At the rev-vdW-DF2 level, BH3 adsorbed on the Mo(321) surface shows a zero-point energy change on adsorption of 0.01 eV, a net Bader charge on the adsorbate of -0.85 e, a work function change on adsorption (one adsorbate per 1.11 nm²) of -0.02 eV and a highest harmonic wavenumber of the adsorbate of 1918 cm-1.
At the rev-vdW-DF2 level, Ru(chd)(CO)3 adsorbed on Ru(10-15) (chd: 1,3-cyclohexadiene) (remark: some starts fell apart, so it may be short-lived) shows a zero-point energy change on adsorption of -0.06 eV, a net Bader charge on the adsorbate of -1.57 e, a work function change on adsorption (one adsorbate per 1.69 nm²) of -0.41 eV and a highest harmonic wavenumber of the adsorbate of 3108 cm-1.
According to rev-vdW-DF2, cyclo[CH2CH2CH2CH2CHCH] adsorbed on Si/Ti-terminated C54-TiSi2(131) (axes a < b < c) has a zero-point energy change on adsorption of 0.01 eV, a net Bader charge on the adsorbate of -1.25 e, a work function change on adsorption (one adsorbate per 1.11 nm²) of -0.47 eV and a highest harmonic wavenumber of the adsorbate of 2963 cm-1.